{"formula": "Ir2Co3", "sg": "Immm, orthorhombic", "case": "(001) face, 12.9 Å thick", "xc": "BLYP", "net spin moment [μ_B/atom]": 1.12}
{"formula": "Ni", "sg": "Fm-3m", "xc": "GGA-PBEsol", "net spin moment [μ_B/atom]": 0.67, "measured": "saturation moment per atom = 0.6 μB (bulk value)"}
{"formula": "MgFeB4", "sg": "P6/mmm, hexagonal", "case": "(11-20) face, 4.5 Å thick", "xc": "GGA-PBE", "net spin moment [μ_B/atom]": 0.07}
{"formula": "rhombohedral chromic chloride", "case": "ultrathin sheet, 2-layer stack", "xc": "rVV10", "net spin moment [μ_B/atom]": 0.75}
{"formula": "MnOF", "sg": "Pnma, orthorhombic", "xc": "LDA", "net spin moment [μ_B/atom]": 1.33}
{"formula": "VFe", "case": "(110) film, about 10 Å thick, with Al for the outermost V", "xc": "LDA", "net spin moment [μ_B/atom]": 0.00}
{"formula": "NiNbO4", "sg": "P2/c", "case": "(010) surface, 10.9 Å film", "xc": "r²SCAN", "net spin moment [μ_B/atom]": 0.17}
{"formula": "ThCr2Si2-type BaCo2As2", "sg": "I4/mmm", "case": "(101) surface, 7.6 Å film", "xc": "GGA-PBE", "net spin moment [μ_B/atom]": 0.00}